Computed values

According to hybrid DFT (HSE06), In2Al3GaP6 in Cm (remark: doubtful: it includes the strain energy of another functional's geometry) has an energy relative to the composition-weighted average of InGa2P3 and InAl2P3 in their C2/m forms of -3.149 meV atom⁻¹.